Crystal & Space group & Method & Result & measured \\
\hline
ordered MgTe$_{0.8}$S$_{0.2}$ & P3m1, no. 156 & r2SCAN and r2SCAN+rVV10 & ordinary refractive index 2.183; refractive index for polarisation parallel to the c-axis 2.206 & - \\
lead zirconate & Cm, no. 8 & r²SCAN & n for E ∥ (θ = 54° from z, φ = 180° from x) 2.313; n for E ∥ (θ = 36° from z, φ = 0° from x) 2.358; n (E ∥ b) 2.372 & PbZrO3 (Pbam): refractive index 2.18 (at 589 nm, middle principal value) \\
Ga$_{2}$Cu$_{2}$Se$_{3}$S & C2, no. 5 & r²SCAN & n for E ∥ (θ = 69° from z, φ = 180° from x) 2.971; n (E ∥ b) 2.978; n for E ∥ (θ = 21° from z, φ = 0° from x) 3.007 & - \\
SnAg$_{2}$CaS$_{4}$ & I-42m, no. 121 & r²SCAN & ordinary refractive index 2.383; refractive index for polarisation parallel to the c-axis 2.391 & - \\